formula  symmetry  method  heat of formation [eV atom⁻¹]  experiment
cubic Mg2Sn  -  GGA-PBE  -0.2  formation enthalpy -76.57 kJ/mol (antifluorite, 300 K)
ordered HgSe0.4Te0.6  No. 119  LDA  -0.1  -